{"formula": "Ge2As2Te5", "sg": "P-3m1", "case": "-1.2% biaxial strain in the (0001) plane", "xc": "rev-vdW-DF2", "E(ε) − E(0) [meV per atom]": 2.129, "⟨σ∥⟩ (tension positive) [GPa]": -1.022}
{"formula": "Co2Ni2SiGe3", "sg": "Pm", "xc": "SevenNet-l3i5 (machine-learned potential)", "lowest zone-center optical phonon frequency (negative if imaginary) [cm^-1]": 112.3}